Within ωB97X-D3(BJ), gaseous BCl2(NiPr2)⁻ (doublet, anion of: dichloro(diisopropylamino)borane) (remark: the ion is at best metastable) is found to have a vibrational zero-point energy of 5.461 eV. gaseous SnH3(hmds) (name: (bis(trimethylsilyl)amido)trihydridotin) was studied in ωB97X-D3(BJ), where its vibrational zero-point energy equals 6.853 eV. gaseous Ti(CH2tBu)Cl3 (name: trichloro(neopentyl)titanium) was studied in ωB97X-D3(BJ), where its vibrational zero-point energy equals 4.187 eV. gaseous S(NEtMe)2⁻ (doublet, in loosely held pieces, anion of: bis(ethylmethylamido)sulfur) was studied in ωB97X-D3(BJ) (remark: the ion is at best metastable), where its vibrational zero-point energy equals 5.940 eV. Within ωB97X-D3(BJ), gaseous Y(NH2)(OiPr)2⁻ (doublet, anion of: amidodiisopropoxoyttrium) is found to have a vibrational zero-point energy of 5.927 eV.